DFT results

At the B3LYP-D4/C-PCM with no outer waters level, the neutral complex [Zn(C2H4NO2)(OH)(H2O)3] in water (octahedral, singlet, ligand bound by 1 amine N and 1 carboxyl O; ligand, in any protonation state: glycinate) shows a highest harmonic wavenumber of 3838 cm-1. According to B3LYP-D4/C-PCM with no outer waters, the neutral complex [Ga(C2H6O7P2)(OH)(H2O)3] in water (octahedral, singlet, ligand bound by 2 phosphoryl O, protonated at alcohol O and phosphoryl O ×2; ligand, in any protonation state: 1-hydroxyethane-1,1-diphosphonate) has a highest harmonic wavenumber of 3808 cm-1. According to B3LYP-D4/C-PCM with no outer waters, aqueous [VO2(O2)(OH)]²⁻ (roughly trigonal bipyramidal, singlet, ligand bound by 2 O; ligand, in any protonation state: peroxide) has a highest harmonic wavenumber of 3812 cm-1. At the B3LYP-D4/C-PCM with no outer waters level, the aqueous [Hg(NH3)4]²⁺ ion (singlet with a tetrahedral ligand arrangement) shows a highest harmonic wavenumber of 3577 cm-1. At the B3LYP-D4/C-PCM with no outer waters level, the neutral complex [Ti(NO2)(OH)3(H2O)] in water (distorted octahedral, singlet, ligand bound by 2 O; ligand, in any protonation state: nitrite) shows a highest harmonic wavenumber of 3819 cm-1. At the B3LYP-D4/C-PCM with no outer waters level, [Si(C7H4O3)(OH)3]⁻(aq) (trigonal bipyramidal, singlet, ligand bound by 1 carboxyl O and 1 phenolic O; ligand, in any protonation state: salicylate) shows a highest harmonic wavenumber of 3827 cm-1.